Simulation summary

r2SCAN predicts that Ag$_2$SSe$_3$SiZn (Cm) has a lowest ω$_{opt}$(Γ) (< 0 if imaginary) of 40.83 1/cm.

vdW-DF-C09 gives Sr2SF2 (P-3m1) a lowest ω$_{opt}$(Γ) (< 0 if imaginary) of 106.5 1/cm.

PET-MAD-S 1.6 (machine-learned potential) gives AgSe$_2$Tl (R$\bar{3}$m) (+2.4% (11$\bar{2}$0) biaxial strain, out-of-plane dimension fixed) a lowest ω$_{opt}$(Γ) (< 0 if imaginary) of 20.39 1/cm.

r2SCAN predicts that ilmenite cadmium metastannate (R$\bar{3}$) (under biaxial strain of -1.2% in the (10$\bar{1}$0) plane) has a lowest ω$_{opt}$(Γ) (< 0 if imaginary) of 111.3 1/cm, an orientationally averaged electronic relative permittivity ε$_r$,∞ of 4.315 and a directionally averaged long-wavelength refractive index of 2.077.

PBEsol predicts that Co$_8$N (Fm$\bar{3}$m) (shear strain of +3% between the [001] and [110] directions) has a lowest ω$_{opt}$(Γ) (< 0 if imaginary) of 112.2 1/cm.

r2SCAN predicts that In$_2$LaPdSi (Imm2) has a lowest ω$_{opt}$(Γ) (< 0 if imaginary) of 26.95 1/cm.

r2SCAN predicts that silver aluminum selenide (P4$_2$/m) has a lowest ω$_{opt}$(Γ) (< 0 if imaginary) of 32.82 1/cm.

r2SCAN gives K2MgZnSTe2 (Cm) (on the lattice of K2ZnCdSTe2) a lowest ω$_{opt}$(Γ) (< 0 if imaginary) of 63.02 1/cm, an orientationally averaged electronic relative permittivity ε$_r$,∞ of 4.554 and a directionally averaged long-wavelength refractive index of 2.134.

r2SCAN predicts that Hf$_2$Mg$_2$O$_7$Sr (I4/mmm) has a lowest ω$_{opt}$(Γ) (< 0 if imaginary) of 51.54 1/cm, an orientationally averaged electronic relative permittivity ε$_r$,∞ of 3.797, a directionally averaged long-wavelength refractive index of 1.949 and a n$_e$ − n$_o$ of -0.041.

r²SCAN+D3(BJ) predicts that HfPtSe$_6$Sn (R3) (pressure: 4.5 GPa) has a lowest ω$_{opt}$(Γ) (< 0 if imaginary) of 19.73 1/cm.

PBEsol gives BaMgIn3 (I-4m2) (+0.5% biaxial strain in the (001) plane) a lowest ω$_{opt}$(Γ) (< 0 if imaginary) of 44.76 1/cm.

r2SCAN gives ZnBiS2I (C2/m) a lowest ω$_{opt}$(Γ) (< 0 if imaginary) of -82.23 1/cm.